Computed values

We ran r2SCAN+rVV10 on Au(100) + 0.7 Cl/nm² (adsorbed on the bare surface) (in-plane supercell area: 1.34 nm2) (remark: from a provisional projection) and found that its initial-state average ICOHP of the back bonds to Au left unbroken, for surface Au that gains 1 added Cl neighbors is -0.71 eV and its mean ICOHP per intact Au–Au back bond in the modified surface, surface Au carrying 1 added Cl is -0.64 eV.